Computed values

formula  space group  case  theory  result
hexagonal NiSbSr  No. 187  -  DFT-r2SCAN  atomic volume 25.3 Å³ per atom
rhombohedral Cs<sub>4</sub>P<sub>2</sub>Zn  No. 166  temperature: 300  Boltzmann equation in PET-MAD (on a structure that the potential relaxed and DFT didn't)  phonon MFP at 50% of cumulative κ<sub>L</sub> at 300 K from the Boltzmann transport equation with an MLIP 12.0 nm